Computed values

MnZnSe2 in R-3m
functional: LDA+SOC
remark: not the ground state
density of electronic states g(E) within roughly 0.2 eV on either side of the Fermi level: 0.649 states/eV per atom
max. atomic spin moment m_s: 3.937 μB
maximum absolute site-resolved orbital moment m_orb: 0.029 μB

orthorhombic AgCuO in Cmcm
functional: PBEsol+D3
remark: doubtful: it includes the strain energy of another functional's geometry
mixing enthalpy with respect to Cmcm Cu2O and Cmcm Ag2O: -166.2 meV atom⁻¹

rhombohedral MoF3 in R-3c
functional: PBEsol+DMFT
remark: not the ground state
largest paramagnetic-state d-shell local moment at long times: 2.874 μB
largest instantaneous d-shell moment m_inst: 2.966 μB

tetragonal AlBN2 in P-4m2, +1.5% biaxial strain in the (110) plane, other dimensions held
functional: GLLB-SC
theoretical minimum vertical band gap: 5.375 eV

RuPt7 in Fm-3m
functional: DFT (PBEsol)
softest optical mode frequency at q = 0 (negative if unstable): 87.23 1/cm
dimensionless electron–phonon coupling λ_el-ph: 0.491
average distance an electron travels between collisions at 300 K: 3.224 nm

cubic Ge3N4 in I-43d
functional: DFT (PBEsol)
mean atomic volume: 11 Å^3/atom

tetragonal Rh3RuMo2Si2 in I4mm
functional: DFT (r2SCAN)
density of electronic states g(E) within roughly 0.2 eV on either side of the Fermi level: 0.453 states/eV per atom

hexagonal Ni3Mo4 in P6/mmm
functional: DFT (r2SCAN)
mean atomic volume: 13 Å^3/atom

Zr2SnS5Te in P1
functional: r2SCAN+D3(BJ)
mean atomic volume: 25 Å^3/atom

Ba2GaBiO6 in Fm-3m
functional: DFT (r2SCAN)
ρ_calc: 7.716 g/cc
mean nearest-neighbour distance: 2.199 Å
cell length a: 8.238 Å
mean distance between the gallium site and the 6 closest atoms: 2.007 Å

trigonal Sn2Ir2Mg in P-3m1, -1.5% biaxial strain in the (11-20) plane
functional: hybrid DFT (HSE06)
theoretical electronic band gap: 0.0 eV

Cs3AuCl2 in I4/mmm
functional: DFT (PBEsol)
softest optical mode frequency at q = 0 (negative if unstable): 19.01 1/cm